First-principles data

At the r2SCAN level, CsAlGeS4 (I-4) shows an electronic dielectric constant of 3.71.
According to r²SCAN+rVV10 with independent particles and HSE06's gap, where absorption reaches 1 per μm, LiScCl4 (P2/m) has a photon energy at which the absorption coefficient reaches 1 μm⁻¹ of 4.64 eV.
At the r2SCAN level, Ca4Pd7Ge6 (I4/mmm) shows a ΔH_f of -0.72 eV atom⁻¹.
According to r2SCAN, VCo (Pm-3m) has a volumetric mass density of 7.57 g/cm^3, a formation energy ΔE_cp relative to the most competing phases of -48 meV per atom, an atomization energy per atom of 4.85 eV atom⁻¹ and a N(E_F) of 0.42 per eV per atom.
At the r2SCAN level, LiYZn2 (Fm-3m) shows a ΔH_f of -0.26 eV atom⁻¹.
At the r²SCAN+rVV10 level, high-temperature Li3InBr6 shows a magnetic moment per atom of 0.00 Bohr magnetons per atom.
At the r²SCAN+rVV10 level, Tl2HfSe3 (P21/m) (remark: without LO-TO splitting) shows a top zone-centre optical mode of 200 cm-1.
At the r2SCAN level, Bi2O2(BO3) (Cmc2_1) shows a volume per atom of 12.8 Å^3/atom.
According to r²SCAN+rVV10, PbGe2S3 (P2_1/c) has a ΔH_f of -0.42 eV atom⁻¹.
At the PBE level, NbPdSi (Pnma) shows a ΔH_f of -0.69 eV atom⁻¹.
According to PBEsol, Cs4(N3)3I (Im-3) has a ΔH_f of -0.40 eV atom⁻¹.
At the rev-vdW-DF2 level, Sn2TeBr2 (R-3m) shows a magnetic moment per atom of 0.00 Bohr magnetons per atom.
At the HSE06 level, Sr2AsI (R-3m) shows a calculated electronic band gap of 2.10 eV.
At the r²SCAN+rVV10 with independent particles and HSE06's gap, at long wavelengths level, K4HfTe4 (Pnma) shows a zero-frequency birefringence at the independent-particle level of 0.016 and an independent-particle refractive index in the long-wavelength limit of 2.10.
At the r2SCAN level, CsCd5Tl4 (P-3m1) shows a volume per atom of 31.6 Å^3/atom.
At the r2SCAN level, TiAl3 (I4/mmm) shows an electrical resistivity due to phonon scattering at 300 K in the direction of highest conductivity, calculated with r²SCAN of 10.99 uOhm cm and an electronic thermal conductivity at 300 K of 53 W m-1 K-1.
According to r2SCAN, Pt5ZnP (P4/mmm) has a volumetric mass density of 16.96 g/cm^3, a formation energy ΔE_cp relative to the most competing phases of -44 meV per atom, an atomization energy per atom of 5.22 eV atom⁻¹ and a N(E_F) of 0.40 per eV per atom.
According to PBEsol, La3Y2C (P63/mmc) has a volumetric mass density of 5.98 g/cm^3 and a N(E_F) of 0.97 per eV per atom.
According to isotropic Eliashberg theory in PBEsol, Zr3TcH8 (Pm-3m) has an isotropic Eliashberg T_c of 0.4 K.
According to HSE06, MgPo (P6_3mc) has a magnetic moment per atom of 0.00 Bohr magnetons per atom.
At the r²SCAN with independent particles and HSE06's gap, where absorption reaches 1 per μm level, KLuO2 (R-3m) (gap: HSE06, wavelength: 589, thickness: 500) shows a photon energy at which the absorption coefficient reaches 1 μm⁻¹ of 5.49 eV.
At the r2SCAN level, KCd(CO3)F (P-6) shows a magnetic moment per atom of 0.00 Bohr magnetons per atom.
At the r2SCAN level, LiFe2P2 (I4/mmm) shows a magnetic moment per atom of 0.34 Bohr magnetons per atom.
According to r2SCAN, NaMgSb (P6_3mc) has a volumetric mass density of 3.63 g/cm^3 and an atomization energy per atom of 2.38 eV atom⁻¹.